Simulation summary

Si2CGe (P3m1) by DFT-PBEsol -> near-Fermi-level density of states (DOS, window half-width ≈ 0.2 eV) 0.254 states/eV per atom, Fermi velocity averaged over the Fermi surface 5.606 10⁵ m/s
SrSn2 (P6/mmm) by DFT-r2SCAN -> near-Fermi-level density of states (DOS, window half-width ≈ 0.2 eV) 0.450 states/eV per atom, single-crystal elastic constant C11 47.04 GPa, single-crystal elastic constant C12 64.90 GPa, single-crystal elastic constant C13 12.93 GPa, single-crystal elastic constant C33 44.35 GPa, single-crystal elastic constant C44 15.82 GPa